DFT results

monoclinic CuPdLa (C2/m) by r2SCAN => volume-normalized absorption cross section of a small nanosphere in water (400–700 nm) 17 μm²/μm³, volume-normalized absorption cross section of a small nanosphere in water (700–1350 nm) 6.4 μm²/μm³
monoclinic Pd$_5$Si (C2/m) by r2SCAN => volume-normalized absorption cross section of a small nanosphere in water (400–700 nm) 20 μm²/μm³, volume-normalized absorption cross section of a small nanosphere in water (700–1350 nm) 4.8 μm²/μm³
tetragonal Al$_2$Au$_4$TiSc (P4/mmm) by r2SCAN => volume-normalized absorption cross section of a small nanosphere in water (400–700 nm) 15 μm²/μm³, volume-normalized absorption cross section of a small nanosphere in water (700–1350 nm) 6.1 μm²/μm³
Sr2Pd3Ge5 (Ibam) by r2SCAN => volume-normalized absorption cross section of a small nanosphere in water (400–700 nm) 24 μm²/μm³, volume-normalized absorption cross section of a small nanosphere in water (700–1350 nm) 5.4 μm²/μm³
orthorhombic Sn$_2$GaIn$_8$ (Immm) by r2SCAN => volume-normalized absorption cross section of a small nanosphere in water (400–700 nm) 4.6 μm²/μm³, volume-normalized absorption cross section of a small nanosphere in water (700–1350 nm) 1.2 μm²/μm³
MgRh2Si2 (I4/mmm) by r2SCAN => volume-normalized absorption cross section of a small nanosphere in water (400–700 nm) 18 μm²/μm³, volume-normalized absorption cross section of a small nanosphere in water (700–1350 nm) 6.5 μm²/μm³
hexagonal In$_2$Pd$_4$LaBa (P$\bar{6}$m2) by r2SCAN => volume-normalized absorption cross section of a small nanosphere in water (400–700 nm) 27 μm²/μm³, volume-normalized absorption cross section of a small nanosphere in water (700–1350 nm) 6.0 μm²/μm³
cubic YB$_6$ (Pm$\bar{3}$m) by r2SCAN => volume-normalized absorption cross section of a small nanosphere in water (400–700 nm) 11 μm²/μm³, volume-normalized absorption cross section of a small nanosphere in water (700–1350 nm) 27 μm²/μm³
tetragonal ZnPd$_3$Ba$_2$Ge$_4$ (P$\bar{4}$m2) by r2SCAN => volume-normalized absorption cross section of a small nanosphere in water (400–700 nm) 28 μm²/μm³, volume-normalized absorption cross section of a small nanosphere in water (700–1350 nm) 6.2 μm²/μm³
orthorhombic In$_2$Ca$_3$Ge$_3$ (Cmcm) by r2SCAN => volume-normalized absorption cross section of a small nanosphere in water (400–700 nm) 11 μm²/μm³, volume-normalized absorption cross section of a small nanosphere in water (700–1350 nm) 4.3 μm²/μm³
rhombohedral Pt$_4$Hf$_3$ (R$\bar{3}$) by r2SCAN => volume-normalized absorption cross section of a small nanosphere in water (400–700 nm) 15 μm²/μm³, volume-normalized absorption cross section of a small nanosphere in water (700–1350 nm) 5.2 μm²/μm³
rhombohedral CoSrGe$_2$ (R$\bar{3}$m) by r2SCAN => volume-normalized absorption cross section of a small nanosphere in water (400–700 nm) 21 μm²/μm³, volume-normalized absorption cross section of a small nanosphere in water (700–1350 nm) 7.3 μm²/μm³